We ran r2SCAN with a full core hole on an O atom (of a hydroxyl; neighbours Ga at 2.05 Å (which has 5 O), Zn at 2.15 Å (4 O), In at 2.33 Å (5 O); H at 0.972 Å; 0.97 Å from the defect) at interstitial H (charge +1; as a hydroxyl; nearest metals Ga at 2.4 Å, Zn at 2.6 Å, In at 2.7 Å, Ga at 3.2 Å and Zn at 3.3 Å) in amorphous InGaZnO4 of low density (4.75 g/cm³) (1 eV broadening, energy scale calibrated to ZnO's measured peak) (remark: not checked against measurements; a learned potential made the glass; includes a lasting rearrangement of the glass) and found that its absolute height of the 1st of 2 peaks in the oxygen K-edge absorption spectrum is 1.80 Mb and its maximum cross-section σ$_{max}$ of O K-edge absorption peak 2 of 2 is 0.89 Mb.